BaGa2Se4 (space group Cccm), V on Ga's site, in the growth that favours it most by r2SCAN+rVV10 with HSE06 band edges → energy of formation for net charge +2 with the electron chemical potential at the VBM -0.11 eV, energy of formation for net charge +1 with the electron chemical potential at the VBM -0.25 eV, energy of formation for net charge 0 with the electron chemical potential at the VBM 0.58 eV, energy of formation for net charge -1 with the electron chemical potential at the VBM 3.07 eV
monoclinic Ni2Ca3Ba (space group C2/m) by r2SCAN+rVV10 → E_exf per unit area 56.0 meV/Å^2, energy cost per atom of exfoliating a layer 240 meV/atom, density of states D(EF) of the free-standing layer 0.61 per eV per atom, work function of the layer 2.96 eV, net magnetic moment of the monolayer 0.36 μB per formula unit